First-principles data

the reaction Ru(C6H6)(chd)* → Ru(cyclo[CCHCHCHCHCH])(chd)* + H* on Ru(10-15) precovered with 11.8 H per nm², 1.69 nm² cell, chd: 1,3-cyclohexadiene | harmonic transition-state theory on r²SCAN+rVV10//rev-vdW-DF2 (remark: the same calculation in rev-vdW-DF2 missed its lab check on clean surfaces' barriers; an adsorbate's ring lies on the surface, and has nearly left its metal; may be too fast, as any rise to the separated fragments isn't counted) | base-10 logarithm of the forward reaction rate constant in s⁻¹ at 200 °C: 5.3 | base-10 logarithm of the forward reaction rate constant in s⁻¹ at 300 °C: 6.7 | base-10 logarithm of the forward reaction rate constant in s⁻¹ at 400 °C: 7.7